Computed values

crystal, symmetry, functional, remark, enthalpy of mixing ΔH_mix from the P-42m end members InGa2ScN4 and YGa2ScN4 [meV/atom]
YInGa4Sc2N8, I-4m2, DFT-PBE, doubtful: it includes the strain energy of another functional's geometry, 1.694